Computed values

With HISS, we obtain for V5RhAl2 (space group P-4m2) a calculated VBM–CBM gap of 0.00 eV. Calculations on Ta₂HfN (space group P4/nmm) with PET-OMat-S (machine-learned potential) yield a lowest zone-center optical phonon frequency (negative if imaginary) of 73.63 cm-1.